θ-phase TaN(0001) with one monolayer of NH occupying the lattice sites of the next N layer, reaction N-Ta(NtBu)(NEt2)2* + H → N-Ta(NtBu)(NEt2)(NEtCHMe)* + H2 (hydrogen abstraction by a radical; following N-H* + Ta(NtBu)(NEt2)3 → N-Ta(NtBu)(NEt2)2* + HNEt2; the grafted Ta is bonded to one N of the surface), surface cell area 0.89 nm² by r2SCAN+rVV10 (remark: not checked against measurements; its electronic state is in doubt; no saddle was found; the path ends above the lowest product, and the step's own rise may be far lower) -> overall energy barrier including desorption (largest rise from any state to a later one) 0.05 eV